compound & case & theory & remark & trapping energy of the defect at the domain wall, positive if attractive [eV] & magnitude of the defect energy difference between the two domains [eV] \\
\hline
B in place of Al at the 180° domain wall on (21-30) in wurtzite AlN & an IDB* with a kink every 2½ cells, whose step moves those kinks, at -2% biaxial strain across the polar axis, charge 0, one defect per 81 Å² of wall & HSE06 on r²SCAN+rVV10 geometries & not checked against measurements & 0.310 & 0.000 \\